{"compound": "NiCuAl₂", "space_group": "P4/mmm, tetragonal", "method": "PET-OMat-S (machine-learned potential)", "cell volume per atom [Å^3/atom]": 12.6}
{"compound": "In₃As₂Sb", "space_group": "I-4m2, tetragonal", "system": "(100) facet, 4.4 Å thick film", "method": "PW91", "remark": "doubtful: it includes the strain energy of another functional's geometry", "surface formation energy [J/m²]": 0.35}
{"compound": "hexagonal Na₃Bi", "space_group": "P6₃/mmc, hexagonal", "system": "(0001) facet, 9.6 Å thick film", "method": "PBEsol", "conduction band minimum below the vacuum level [eV]": 2.74}
{"compound": "Si", "system": "(111) facet, H-terminated 12.6 Å slab", "method": "LDA", "excess energy per unit surface area vs. the bulk and free H₂ molecules [J/m²]": 0.052}
{"compound": "TaSTe", "space_group": "R3m, rhombohedral", "system": "2D form, thickness 1 layer", "method": "rVV10", "energy of cleavage [J/m²]": 0.47}
{"compound": "Zr2CN", "space_group": "R-3m", "system": "B substituting for C, 14.3% B", "method": "PBE", "a [angstrom]": 3.301, "length of lattice vector c [angstrom]": 16.18, "average distance from the dopant site to its 6 nearest neighbors [angstrom]": 2.352, "change in cell volume per atom [%]": 0.808}
{"compound": "TiSiC₂", "space_group": "R3m, rhombohedral", "system": "(11-20) facet, 9.6 Å thick film", "method": "PBE", "avg. NN distance r_NN [angstrom]": 1.901, "film thickness (nucleus to nucleus) [angstrom]": 8.250, "minimum nearest-neighbour distance [angstrom]": 1.814}
{"compound": "Ga2AsSb", "space_group": "P3m1", "system": "Se substituting for As (site 3 of 3), 1 in 9", "method": "PBEsol", "theoretical energy of the lowest unoccupied state relative to the highest occupied state [eV]": 0.000}
{"compound": "demicheleite-(Cl) (BiSCl)", "space_group": "Pnma, orthorhombic", "system": "neutral sulfur-on-chlorine antisite (S_Cl), calculated in a cell of 24 atoms", "method": "PBE0", "theoretical energy of the lowest unoccupied state relative to the highest occupied state [eV]": 1.823, "net μ_spin per cell [μB]": 1, "largest single-site spin moment (m_max) [μB]": 0.502}
{"compound": "LiZn", "system": "slab model of the (111) surface, about 11 Å thick, with gold in place of the outermost lithium", "method": "PBEsol+D3(BJ)", "mean density of states in a window of roughly ±0.2 eV centred on E_F [states/eV per atom]": 0.310}
{"compound": "cubic BaSnO3", "space_group": "Pm-3m", "system": "Al substituting for Sn, 1 in 8", "method": "WC", "remark": "doubtful: it includes the strain energy of another functional's geometry", "substitutional energy [eV]": -1.75}
{"compound": "ZrSnSe₄", "space_group": "P2/m, monoclinic", "method": "PBEsol", "theoretical energy gap [eV]": 0.00}
{"compound": "beta-GaS", "space_group": "P63/mmc", "system": "sheet, 2 layers", "method": "PBE+D3(BJ)", "energy of cleavage [J/m²]": 0.30}
{"compound": "B₁₂P₆As₃BiSb₂", "space_group": "Pm, monoclinic", "method": "r2SCAN", "theoretical energy gap [eV]": 0.69}
{"compound": "ordered AlP₀.₆As₀.₄", "space_group": "Cm, monoclinic", "system": "neutral vacancy on the arsenic sublattice (V_As) (site 2 of 2), 30-atom supercell, elemental reference states", "method": "WC", "remark": "doubtful: it includes the strain energy of another functional's geometry", "energy of formation [eV]": 3.53}
{"compound": "Mo", "method": "PBEsol", "mean density of states in a window of roughly ±0.2 eV centred on E_F [states/eV per atom]": 0.621, "mean Fermi velocity ⟨v_F⟩ [10⁵ m/s]": 8.056}